Computed values

AuCa2Ni in Amm2, no. 38; r2SCAN; ωp 3.94 eV; √⟨v_F²⟩ 6.05 ×10⁵ m/s; λ × ρ0 19.9 ×10⁻¹⁶ Ω m²; lowest Drude plasma frequency 2.89 eV; maximum plasma energy ħω_p 5.02 eV; ρ × λ (best axis) 12.5 ×10⁻¹⁶ Ω m²
La3Cu3As4 in I-43d; r2SCAN; me* (DOS) 0.60 mₑ; conduction band effective density of states Nc at 300 K 1.2e+19 cm^-3; E_CB2 − E_CB1 0.00 eV; hole effective mass mh* 0.88 mₑ; density-of-states mass md* for holes 2.1 mₑ; 300 K effective density of valence-band states NV 7.9e+19 cm^-3
Cs3Po2Rb in P-4m2, no. 115; r²SCAN shifted to the HSE06 gap+SOC; long-wavelength index of refraction 2.02; optical dielectric constant 4.07; 589 nm refractive index 2.38; long-wavelength refractive-index anisotropy 0.000; birefringence at 589 nm 0.002; direct absorption onset at α = 1 μm⁻¹ 2.03 eV
B3H3O7Zn in P2_1/c, no. 14; r2SCAN; average Bader volume of Zn 10.5 Å3; average Bader volume of H 1.7 Å3; average Bader volume of B 1.3 Å3; average Bader volume of O 14.6 Å3